crystal & space group & functional & surface formation energy [J m⁻²] \\
\hline
HfSe(20$\bar{2}$1) surface & P$\bar{6}$m2, hexagonal & r²SCAN & 1.61 \\